## MgP₂SnS₆, sheet, -0.8% biaxial strain in its plane
GGA-PBEsol results
electron effective mass m*: 0.68 m0

## SnK₂GeCl₆ in Pm, +0.75% biaxial strain in the (100) plane
GGA-PBEsol results
electron effective mass m*: 1.37 m0

## wurtzite CdTe in P63mc
GGA-PBE results
electron effective mass m*: 0.06 m0
measured: CdTe (zincblende, F-43m): electron mass 0.1 m_e (300 K)

## Cd4S2SeTe in Pm
GGA-PBE results
electron effective mass m*: 0.08 m0

## Al5P3Sb2 in R3m
r²SCAN results
electron effective mass m*: 0.35 m0

## Nb₂LiNaO₆ in R3, +1.5% biaxial strain in the (0001) plane, other dimensions held
GGA-PBE results
remark: doubtful: the k-points may have missed a band edge, or a crossing of bands
electron effective mass m*: 1.44 m0

## Al2O3 in Pna21
GGA-PBE results
electron effective mass m*: 0.37 m0

## AlGaInAs₃ in Cm, -0.5% uniaxial strain along [001]
GGA-PBEsol results
electron effective mass m*: 0.04 m0

## Rb2CsScF6 in I4/m, -2.4% biaxial strain in the (110) plane
LAK results
electron effective mass m*: 0.51 m0

## 2H-InAgO₂ in P6₃/mmc, -1% biaxial strain in the (0001) plane
r²SCAN results
remark: doubtful: the differences between the cells may be largely numerical noise or rounding
electron effective mass m*: 0.30 m0

## ZrPbO₃ in Amm2, -1.6% uniaxial strain along [100]
r²SCAN results
electron effective mass m*: 0.36 m0

## Ba3TiO5 in I4/mcm
GGA-PBE results
remark: doubtful
electron effective mass m*: 1.47 m0